Task: estimate the r2SCAN result for Li2CeP2 in P-3m1.
Answer: rms displacement along one axis at 298 K (Li) 0.122 Å, rms displacement along one axis at 298 K (Ce) 0.076 Å and rms displacement along one axis at 298 K (P) 0.086 Å

Task: estimate the r2SCAN result for calcite-type cadmium(II) carbonate.
Answer: rms displacement along one axis at 298 K (Cd) 0.089 Å, rms displacement along one axis at 298 K (C) 0.087 Å and rms displacement along one axis at 298 K (O) 0.107 Å

Task: estimate the r2SCAN+rVV10 result for tetragonal silver tetraiodocadmate in #121.
Answer: rms displacement along one axis at 298 K (Ag) 0.233 Å, rms displacement along one axis at 298 K (Cd) 0.197 Å and rms displacement along one axis at 298 K (I) 0.189 Å

Q: What does r2SCAN+rVV10 give for monoclinic Mn₂PtS₆ (manganese platinum sulfide) in #12?
A: The rms displacement along one axis at 298 K (Mn) is 0.085 Å, the rms displacement along one axis at 298 K (Pt) is 0.075 Å and the rms displacement along one axis at 298 K (S) is 0.088 Å.

Q: What does r2SCAN give for monoclinic SrBiCuS₃ (strontium bismuth copper sulfide) in #11?
A: The rms displacement along one axis at 298 K (Sr) is 0.106 Å, the rms displacement along one axis at 298 K (Bi) is 0.106 Å, the rms displacement along one axis at 298 K (Cu) is 0.141 Å and the rms displacement along one axis at 298 K (S) is 0.103 Å.

Q: What does r2SCAN give for rhombohedral silver(I) orthoborate in #167?
A: The rms displacement along one axis at 298 K (Ag) is 0.146 Å, the rms displacement along one axis at 298 K (B) is 0.129 Å and the rms displacement along one axis at 298 K (O) is 0.158 Å.

Q: What does r2SCAN+rVV10 give for monoclinic Mn₂Se₃S in #6?
A: The rms displacement along one axis at 298 K (Mn) is 0.094 Å, the rms displacement along one axis at 298 K (Se) is 0.097 Å and the rms displacement along one axis at 298 K (S) is 0.098 Å.

Task: estimate the r2SCAN+U result for triclinic LiCrMo₂O₈ (lithium chromium molybdenum oxide) in #2.
Answer: rms displacement along one axis at 298 K (Li) 0.144 Å, rms displacement along one axis at 298 K (Cr) 0.072 Å, rms displacement along one axis at 298 K (Mo) 0.084 Å and rms displacement along one axis at 298 K (O) 0.111 Å

Q: What does r2SCAN+U give for ZnCoPdO4 in Imma?
A: The rms displacement along one axis at 298 K (Zn) is 0.078 Å, the rms displacement along one axis at 298 K (Co) is 0.072 Å, the rms displacement along one axis at 298 K (Pd) is 0.056 Å and the rms displacement along one axis at 298 K (O) is 0.074 Å.

Q: What does r2SCAN give for tetragonal CaRu₂As₂ (calcium ruthenium arsenide) in #139?
A: The rms displacement along one axis at 298 K (Ca) is 0.100 Å, the rms displacement along one axis at 298 K (Ru) is 0.072 Å and the rms displacement along one axis at 298 K (As) is 0.073 Å.

Task: estimate the r2SCAN result for cubic Ba₂CaSeO₆ in #225.
Answer: rms displacement along one axis at 298 K (Ba) 0.075 Å, rms displacement along one axis at 298 K (Ca) 0.068 Å, rms displacement along one axis at 298 K (Se) 0.054 Å and rms displacement along one axis at 298 K (O) 0.084 Å

Task: estimate the r2SCAN result for MoAl3 in C2/m.
Answer: rms displacement along one axis at 298 K (Mo) 0.052 Å and rms displacement along one axis at 298 K (Al) 0.072 Å

Task: estimate the r2SCAN result for InAlO3 in Pnma.
Answer: rms displacement along one axis at 298 K (In) 0.062 Å, rms displacement along one axis at 298 K (Al) 0.058 Å and rms displacement along one axis at 298 K (O) 0.067 Å

Q: What does r2SCAN give for rhombohedral Ca₆N₂Se₃ in #167?
A: The rms displacement along one axis at 298 K (Ca) is 0.098 Å, the rms displacement along one axis at 298 K (N) is 0.086 Å and the rms displacement along one axis at 298 K (Se) is 0.092 Å.

Task: estimate the r2SCAN result for LiNbO3-type magnesium metatitanate in #161.
Answer: rms displacement along one axis at 298 K (Mg) 0.071 Å, rms displacement along one axis at 298 K (Ti) 0.058 Å and rms displacement along one axis at 298 K (O) 0.070 Å

Q: What does r2SCAN give for TiP-type zirconium monoarsenide in #194?
A: The rms displacement along one axis at 298 K (Zr) is 0.071 Å and the rms displacement along one axis at 298 K (As) is 0.068 Å.

Task: estimate the r2SCAN+U result for tetragonal SrNi₂V₂O₈ (strontium nickel vanadium oxide) in #110.
Answer: rms displacement along one axis at 298 K (Sr) 0.104 Å, rms displacement along one axis at 298 K (Ni) 0.071 Å, rms displacement along one axis at 298 K (V) 0.068 Å and rms displacement along one axis at 298 K (O) 0.089 Å

Q: What does r2SCAN give for TlPO4 in Cmcm?
A: The rms displacement along one axis at 298 K (Tl) is 0.093 Å, the rms displacement along one axis at 298 K (P) is 0.078 Å and the rms displacement along one axis at 298 K (O) is 0.107 Å.

Task: estimate the r2SCAN+rVV10 result for rhombohedral Ca₄MgSe₅ (calcium magnesium selenide) in #166.
Answer: rms displacement along one axis at 298 K (Ca) 0.093 Å, rms displacement along one axis at 298 K (Mg) 0.113 Å and rms displacement along one axis at 298 K (Se) 0.089 Å

Q: What does r2SCAN+rVV10 give for hexagonal Nd₃AgSiSe₇ in #173?
A: The rms displacement along one axis at 298 K (Ag) is 0.118 Å, the rms displacement along one axis at 298 K (Nd) is 0.090 Å, the rms displacement along one axis at 298 K (Si) is 0.087 Å and the rms displacement along one axis at 298 K (Se) is 0.091 Å.

Task: estimate the r2SCAN result for orthorhombic IrAsS in #29.
Answer: rms displacement along one axis at 298 K (Ir) 0.047 Å, rms displacement along one axis at 298 K (As) 0.053 Å and rms displacement along one axis at 298 K (S) 0.056 Å

Task: estimate the r2SCAN result for Sr2VN3 in C2/c.
Answer: rms displacement along one axis at 298 K (Sr) 0.089 Å, rms displacement along one axis at 298 K (V) 0.066 Å and rms displacement along one axis at 298 K (N) 0.099 Å

Task: estimate the r2SCAN+U result for perovskite yttrium orthochromite.
Answer: rms displacement along one axis at 298 K (Y) 0.063 Å, rms displacement along one axis at 298 K (Cr) 0.053 Å and rms displacement along one axis at 298 K (O) 0.071 Å

Task: estimate the r2SCAN result for monoclinic SmCuS₂ (samarium copper sulfide) in #14.
Answer: rms displacement along one axis at 298 K (Sm) 0.082 Å, rms displacement along one axis at 298 K (Cu) 0.120 Å and rms displacement along one axis at 298 K (S) 0.084 Å